{"formula": "rocksalt TaC", "case": "+0.8% (001) biaxial strain", "xc": "MACE-MPA-0 (machine-learned potential)", "remark": "without LO-TO splitting", "highest optical phonon frequency at Γ [1/cm]": 451}
{"formula": "Rh7Au2", "sg": "P-31m", "xc": "SevenNet-l3i5 (machine-learned potential)", "remark": "without LO-TO splitting", "highest optical phonon frequency at Γ [1/cm]": 200}
{"formula": "Ta6V6PdPt3", "sg": "R3", "xc": "MACE-MPA-0 (machine-learned potential)", "remark": "without LO-TO splitting", "highest optical phonon frequency at Γ [1/cm]": 214}
{"formula": "MoNb2SiGe5", "sg": "C2, monoclinic", "xc": "GGA-PBEsol", "remark": "without LO-TO splitting", "highest optical phonon frequency at Γ [1/cm]": 367}
{"formula": "Pt5ScAs", "sg": "P4/mmm, tetragonal", "xc": "HSE06", "remark": "without LO-TO splitting", "highest optical phonon frequency at Γ [1/cm]": 272}
{"formula": "Rb6H4ClF", "sg": "C2/m, monoclinic", "xc": "PET-MAD-S 1.6 (machine-learned potential)", "remark": "without LO-TO splitting", "highest optical phonon frequency at Γ [1/cm]": 714}
{"formula": "Ba3Te2O9", "sg": "R-3m, rhombohedral", "xc": "GGA-PBEsol", "remark": "without LO-TO splitting", "highest optical phonon frequency at Γ [1/cm]": 741}
{"formula": "Sn2TiMoSe8", "sg": "C2/m, monoclinic", "xc": "PET-OMat-S (machine-learned potential)", "remark": "without LO-TO splitting", "highest optical phonon frequency at Γ [1/cm]": 255}
{"formula": "AgCuF2", "sg": "Pmma, orthorhombic", "xc": "GGA-PBEsol", "remark": "without LO-TO splitting", "highest optical phonon frequency at Γ [1/cm]": 365}
{"formula": "TiMnIr6", "sg": "P-6m2", "xc": "GGA-PBEsol", "remark": "without LO-TO splitting", "highest optical phonon frequency at Γ [1/cm]": 276}
{"formula": "TaHfW2", "sg": "Fm-3m", "xc": "vdW-DF2", "remark": "without LO-TO splitting", "highest optical phonon frequency at Γ [1/cm]": 161}
{"formula": "In3AuPt2Y3", "sg": "P-62m, hexagonal", "xc": "HSE06", "remark": "without LO-TO splitting", "highest optical phonon frequency at Γ [1/cm]": 182}
{"formula": "ZrTiVN3", "sg": "P3m1", "xc": "PET-OMat-S (machine-learned potential)", "remark": "without LO-TO splitting", "highest optical phonon frequency at Γ [1/cm]": 564}
{"formula": "TlLi2AsS4", "sg": "I-42m, tetragonal", "xc": "LDA", "remark": "without LO-TO splitting", "highest optical phonon frequency at Γ [1/cm]": 396}
{"formula": "Pt2PdCo3", "sg": "Amm2, orthorhombic", "xc": "PET-OMat-S (machine-learned potential)", "remark": "without LO-TO splitting", "highest optical phonon frequency at Γ [1/cm]": 225}
{"formula": "MnIrNiAl", "sg": "Pmmm", "xc": "LDA", "remark": "without LO-TO splitting", "highest optical phonon frequency at Γ [1/cm]": 363}
{"formula": "ZrSi4C5", "sg": "P3m1", "xc": "GGA-PBEsol", "remark": "without LO-TO splitting", "highest optical phonon frequency at Γ [1/cm]": 882}
{"formula": "Y3Sc2In2N7", "sg": "I4/mmm", "xc": "PET-OMat-S+D3(BJ) (machine-learned potential)", "remark": "without LO-TO splitting", "highest optical phonon frequency at Γ [1/cm]": 627}
{"formula": "ZnIrY2", "sg": "P4/mmm, tetragonal", "xc": "GGA-PBEsol", "remark": "without LO-TO splitting", "highest optical phonon frequency at Γ [1/cm]": 200}
{"formula": "Al2MnV", "sg": "P4/mmm, tetragonal", "xc": "SevenNet-0 (machine-learned potential)", "remark": "without LO-TO splitting", "highest optical phonon frequency at Γ [1/cm]": 301}
{"formula": "C4H5N3O5", "sg": "P-1, triclinic", "xc": "HSE06+D3(BJ)", "remark": "without LO-TO splitting", "highest optical phonon frequency at Γ [1/cm]": 3706}
{"formula": "In2B2P3Sb", "sg": "R3m, rhombohedral", "xc": "PET-MAD-S 1.6 (machine-learned potential)", "remark": "without LO-TO splitting", "highest optical phonon frequency at Γ [1/cm]": 739}
{"formula": "Ir2CoMn13", "sg": "P4/mmm, tetragonal", "xc": "MACE-MPA-0 (machine-learned potential)", "remark": "without LO-TO splitting", "highest optical phonon frequency at Γ [1/cm]": 196}
{"formula": "Ni3PtCu4", "sg": "P2/m", "xc": "MACE-MPA-0 (machine-learned potential)", "remark": "without LO-TO splitting", "highest optical phonon frequency at Γ [1/cm]": 260}
{"formula": "SnAg2P2", "sg": "P-3m1, trigonal", "xc": "PET-MAD-S 1.6 (machine-learned potential)", "remark": "without LO-TO splitting", "highest optical phonon frequency at Γ [1/cm]": 236}
{"formula": "GaNaAsH", "sg": "P6_3mc, hexagonal", "xc": "r²SCAN", "remark": "without LO-TO splitting", "highest optical phonon frequency at Γ [1/cm]": 1700}
{"formula": "Sn2AlLiO6", "sg": "Pmm2, orthorhombic", "xc": "rigid-ion Morse (force field)", "remark": "without LO-TO splitting", "highest optical phonon frequency at Γ [1/cm]": 813}
{"formula": "Cd2SnSe3", "sg": "P-3m1", "xc": "MACE-MPA-0 (machine-learned potential)", "remark": "without LO-TO splitting", "highest optical phonon frequency at Γ [1/cm]": 153}
{"formula": "CdTa2", "sg": "I4/mmm, tetragonal", "xc": "GGA-PBEsol", "remark": "without LO-TO splitting", "highest optical phonon frequency at Γ [1/cm]": 173}
{"formula": "Nb3Ta4", "sg": "I4/mmm, tetragonal", "xc": "PET-OMat-S (machine-learned potential)", "remark": "without LO-TO splitting", "highest optical phonon frequency at Γ [1/cm]": 187}
{"formula": "NbVPt6", "sg": "P4/mmm", "xc": "MACE-MPA-0 (machine-learned potential)", "remark": "without LO-TO splitting", "highest optical phonon frequency at Γ [1/cm]": 231}
{"formula": "Al6ScBSb8", "sg": "P3m1, trigonal", "xc": "SevenNet-l3i5 (machine-learned potential)", "remark": "without LO-TO splitting", "highest optical phonon frequency at Γ [1/cm]": 474}